At the r²SCAN level, interstitial P in TaN (P-62m) (most stable site, P takes a site of N and pushes that atom out, P next to 5 N and 5 Ta, host N displaced off the lattice sites) (remark: rough, from a coarse k-mesh) shows a V_rel of 17.1 Å³.
According to HSE06, the Sr-Ta pair (Sr(Zr)–Ta(Zr)) in monoclinic ZrO2 (lowest formation energy configuration for each q) (remark: not checked against measurements) has a relaxation volume of the defect with charge -2, electron chemical potential at the VBM of 10.1 Å³ and a relaxation volume at charge -2, Fermi level at the bottom of the conduction band of 11.2 Å³.
According to HSE06, the B-Cd pair (B(Ga)–Cd(Ga)) in GaN (lowest formation energy configuration for each q) (remark: not checked against measurements) has a relaxation volume of the defect with charge -1, electron chemical potential at the VBM of -5.1 Å³, a relaxation volume at charge -1, Fermi level at the bottom of the conduction band of -11.2 Å³, a dΔE_f/dε for (001) in-plane biaxial strain (positive in tension), q = -1, εF = 0 at the VBM of 110 meV/%, a strain derivative of the defect formation energy for uniaxial stress along [100] (tensile strain positive), charge state -1, EF at the VBM, minimum over defect orientations of 14 meV/% and a maximum strain derivative of the defect formation energy over orientations, uniaxial tension along [100], charge state -1, Fermi level at the VBM of 51 meV/%.
At the r²SCAN level, the O-Ti pair (O(C)–Ti(Si)) in 4H-SiC (lowest formation energy configuration for each q) (remark: not checked against measurements) shows a relaxation volume of the defect with charge +1, electron chemical potential at the VBM of 3.9 Å³, a relaxation volume at charge +1, Fermi level at the bottom of the conduction band of 4.2 Å³, a dΔE_f/dε for (001) in-plane biaxial strain (positive in tension), q = +1, εF = 0 at the VBM of -213 meV/%, a strain derivative of the defect formation energy for uniaxial stress along [100] (tensile strain positive), charge state +1, EF at the VBM, minimum over defect orientations of -99 meV/% and a maximum strain derivative of the defect formation energy over orientations, uniaxial tension along [100], charge state +1, Fermi level at the VBM of -58 meV/%.
According to DD-r2SCAN, Rh at an interstitial site (Rh(i)) in α-Al2O3 (lowest formation energy configuration for each q) (remark: not checked against measurements) has a relaxation volume of the defect with charge +2, electron chemical potential at the VBM of 16.2 Å³ and a relaxation volume at charge +2, Fermi level at the bottom of the conduction band of 32.3 Å³.
According to r²SCAN, Te on P's site next to a vacancy of Ga in zinc-blende GaP (F-43m) (in its lowest form at each charge) (remark: the spin is unsure; not checked against measurements) has a V_rel (q = 0) of 2.6 Å³, a minimum dE_f/dε over defect orientations for biaxial tensile strain in the (001) plane, charge state 0 of -16 meV/%, a maximum dE_f/dε over defect orientations for biaxial tensile strain in the (001) plane, charge state 0 of -16 meV/%, a minimum ∂E_form/∂ε over orientations, uniaxial tension along [110] with lateral relaxation, charge state 0 of -18 meV/% and a strain sensitivity of the defect formation energy under [110] uniaxial tensile stress, signed maximum over orientations (q = 0) of 2 meV/%.
At the HSE06 level, the Bi-vacancy pair (Bi(Si)–v(Si)) in Si (lowest formation energy configuration for each q) (remark: the spin is unsure) shows a V_rel (q = 0) of 1.9 Å³, a minimum dE_f/dε over defect orientations for biaxial tensile strain in the (001) plane, charge state 0 of -39 meV/%, a maximum dE_f/dε over defect orientations for biaxial tensile strain in the (001) plane, charge state 0 of -2 meV/%, a minimum ∂E_form/∂ε over orientations, uniaxial tension along [110] with lateral relaxation, charge state 0 of -33 meV/% and a strain sensitivity of the defect formation energy under [110] uniaxial tensile stress, signed maximum over orientations (q = 0) of 7 meV/%.
At the r²SCAN level, the Ga-Mg pair (Ga(Si)–Mg(Si)) in low quartz (SiO2) (lowest formation energy configuration for each q) (remark: depends on the cell's size; not checked against measurements) shows a relaxation volume of the defect with charge -1, electron chemical potential at the VBM of 26.4 Å³, a relaxation volume at charge -1, Fermi level at the bottom of the conduction band of 11.4 Å³, a dΔE_f/dε for (001) in-plane biaxial strain (positive in tension), q = -1, εF = 0 at the VBM of -174 meV/%, a strain derivative of the defect formation energy for uniaxial stress along [100] (tensile strain positive), charge state -1, EF at the VBM, minimum over defect orientations of -106 meV/% and a maximum strain derivative of the defect formation energy over orientations, uniaxial tension along [100], charge state -1, Fermi level at the VBM of -18 meV/%.
According to HSE06, the N-S pair (N(O)–S(O)) in β-Ga2O3 (C2/m, #12) (lowest formation energy configuration for each q) (remark: not checked against measurements) has a relaxation volume of the defect with charge +3, electron chemical potential at the VBM of 14.6 Å³, a relaxation volume at charge +3, Fermi level at the bottom of the conduction band of 36.9 Å³, a dΔE_f/dε for (001) in-plane biaxial strain (positive in tension), q = +3, εF = 0 at the VBM of -92 meV/% and a ∂E_form/∂ε for [100] uniaxial loading with free lateral relaxation, tensile strain positive, charge +3, Fermi energy at the VBM of 19 meV/%.
At the DD-r2SCAN level, Sc on Al's site next to Sc on Al's site in wurtzite AlN (P63mc) (in its lowest form at each charge) (remark: not checked against measurements) shows a V_rel (q = 0) of 14.0 Å³, a dE_f/dε for biaxial strain in the (001) plane, tension positive, q = 0 of -394 meV/%, a minimum ∂E_form/∂ε over orientations, uniaxial tension along [100] with lateral relaxation, charge state 0 of -143 meV/% and a strain sensitivity of the defect formation energy under [100] uniaxial tensile stress, signed maximum over orientations (q = 0) of -139 meV/%.
According to DD-r2SCAN, the La-Y pair (La(Hf)–Y(Zr)) in ordered Hf0.5Zr0.5O2 (Pc, #7) (ordered alloy, lowest-energy configuration for each charge state) (remark: the pair may not be bound; not checked against measurements) has a relaxation volume of the defect with charge -2, electron chemical potential at the VBM of 22.2 Å³, a relaxation volume at charge -2, Fermi level at the bottom of the conduction band of 17.9 Å³, a dΔE_f/dε for (001) in-plane biaxial strain (positive in tension), q = -2, εF = 0 at the VBM of -399 meV/% and a ∂E_form/∂ε for [100] uniaxial loading with free lateral relaxation, tensile strain positive, charge -2, Fermi energy at the VBM of -68 meV/%.
According to r²SCAN, the Te-vacancy pair (Te(As)–v(Ga)) in GaAs (lowest formation energy configuration for each q) has a relaxation volume of the defect with charge -2, electron chemical potential at the VBM of -4.8 Å³, a relaxation volume at charge -2, Fermi level at the bottom of the conduction band of -40.2 Å³, a dΔE_f/dε for (001) in-plane biaxial strain (positive in tension), q = -2, εF = 0 at the VBM of 25 meV/%, a strain derivative of the defect formation energy for uniaxial stress along [110] (tensile strain positive), charge state -2, EF at the VBM, minimum over defect orientations of 7 meV/% and a maximum strain derivative of the defect formation energy over orientations, uniaxial tension along [110], charge state -2, Fermi level at the VBM of 18 meV/%.
According to HSE06, Ca on Hf's site next to interstitial H in monoclinic HfO2 (P21/c) (in its lowest form at each charge) (remark: not checked against measurements) has a relaxation volume of the defect with charge -1, electron chemical potential at the VBM of 8.2 Å³, a relaxation volume at charge -1, Fermi level at the bottom of the conduction band of 8.1 Å³, a dΔE_f/dε for (001) in-plane biaxial strain (positive in tension), q = -1, εF = 0 at the VBM of -187 meV/% and a ∂E_form/∂ε for [100] uniaxial loading with free lateral relaxation, tensile strain positive, charge -1, Fermi energy at the VBM of -114 meV/%.
According to r²SCAN, Sb on Sn's site next to a vacancy of Sn in rutile SnO2 (P42/mnm) (in its lowest form at each charge) (remark: not checked against measurements) has a relaxation volume of the defect with charge -3, electron chemical potential at the VBM of 5.8 Å³, a relaxation volume at charge -3, Fermi level at the bottom of the conduction band of -19.9 Å³, a dΔE_f/dε for (001) in-plane biaxial strain (positive in tension), q = -3, εF = 0 at the VBM of -127 meV/% and a ∂E_form/∂ε for [100] uniaxial loading with free lateral relaxation, tensile strain positive, charge -3, Fermi energy at the VBM of -25 meV/%.
At the DD-r2SCAN level, a Rh atom occupying a Ge lattice site (Rh(Ge)) in rutile GeO2 (P4_2/mnm, #136) (lowest formation energy configuration for each q) (remark: not checked against measurements) shows a relaxation volume of the defect with charge +1, electron chemical potential at the VBM of 3.4 Å³ and a relaxation volume at charge +1, Fermi level at the bottom of the conduction band of 11.7 Å³.
According to DD-r2SCAN, C on N's site next to interstitial H in Si2N2O (Cmc21) (in its lowest form at each charge) (remark: not checked against measurements) has a V_rel (q = 0) of 2.5 Å³, a dE_f/dε for biaxial strain in the (001) plane, tension positive, q = 0 of -16 meV/% and a strain derivative of the defect formation energy under uniaxial tension along [100], charge state 0 of -2 meV/%.
At the HSE06 level, N on O's site next to Na on Zn's site in wurtzite ZnO (P63mc) (in its lowest form at each charge) (remark: not checked against measurements) shows a relaxation volume of the defect with charge -1, electron chemical potential at the VBM of 6.7 Å³, a relaxation volume at charge -1, Fermi level at the bottom of the conduction band of 4.1 Å³, a dΔE_f/dε for (001) in-plane biaxial strain (positive in tension), q = -1, εF = 0 at the VBM of -90 meV/% and a ∂E_form/∂ε for [100] uniaxial loading with free lateral relaxation, tensile strain positive, charge -1, Fermi energy at the VBM of -25 meV/%.
At the DD-r2SCAN level, the P-P pair (P(In)–P(In)) in InP (lowest formation energy configuration for each q) shows a relaxation volume of the defect with charge +2, electron chemical potential at the VBM of -27.0 Å³, a relaxation volume at charge +2, Fermi level at the bottom of the conduction band of 1.1 Å³, a minimum dE_f/dε over defect orientations for biaxial tensile strain in the (001) plane, q = +2, EF at the VBM of -10 meV/%, a maximum dE_f/dε over defect orientations for biaxial tensile strain in the (001) plane, q = +2, EF at the VBM of 169 meV/%, a strain derivative of the defect formation energy for uniaxial stress along [110] (tensile strain positive), charge state +2, EF at the VBM, minimum over defect orientations of -104 meV/% and a maximum strain derivative of the defect formation energy over orientations, uniaxial tension along [110], charge state +2, Fermi level at the VBM of 103 meV/%.
At the r²SCAN level, the Ge-Hf pair (Ge(Si)–Hf(Si)) in β-Si3N4 (lowest formation energy configuration for each q) (remark: the pair may not be bound; not checked against measurements) shows a V_rel (q = 0) of 16.2 Å³, a dE_f/dε for biaxial strain in the (001) plane, tension positive, q = 0 of -338 meV/%, a minimum ∂E_form/∂ε over orientations, uniaxial tension along [100] with lateral relaxation, charge state 0 of -150 meV/% and a strain sensitivity of the defect formation energy under [100] uniaxial tensile stress, signed maximum over orientations (q = 0) of -71 meV/%.
According to HSE06, the Sn-F pair (Sn(In)–F(i)) in bixbyite In2O3 (lowest formation energy configuration for each q) (remark: not checked against measurements) has a V_rel (q = 0) of 4.1 Å³, a minimum dE_f/dε over defect orientations for biaxial tensile strain in the (001) plane, charge state 0 of -53 meV/%, a maximum dE_f/dε over defect orientations for biaxial tensile strain in the (001) plane, charge state 0 of -36 meV/%, a minimum ∂E_form/∂ε over orientations, uniaxial tension along [110] with lateral relaxation, charge state 0 of -48 meV/% and a strain sensitivity of the defect formation energy under [110] uniaxial tensile stress, signed maximum over orientations (q = 0) of 18 meV/%.
According to PBEsol, Ar at an interstitial site (Ar(i)) in zinc-blende BAs (in the lowest-energy configuration along its migration path) (remark: not checked against measurements) has a V_rel (q = 0) of 25.0 Å³.